We ran DFT (r2SCAN) on Al4CoPd3Sr2 (No. 115) (on the lattice of Sr2CoPd3Ga4) (remark: doubtful: it relaxed to a cell whose proportions differ from the given one's by over 8%) and found that its net moment is 0.13 μB/atom. When Al3Fe2Pt (No. 123) (-2% uniaxial strain along [100]) is calculated with DFT (LDA), the net moment is 0.08 μB/atom. We ran hybrid DFT (HSE06) on Co3MnPd (No. 44) (remark: doubtful: the result may owe much to the strain of another method's geometry) and found that its net moment is 1.99 μB/atom. We ran DFT (PBEsol) on Co2FeSi (Fm-3m) (+3% uniaxial strain along [111]) and found that its net moment is 1.31 μB/atom. Measurements on unstrained Co2FeSi (L2_1, Fm-3m) find a saturation moment per atom of 1.5 μB (ordered bulk samples).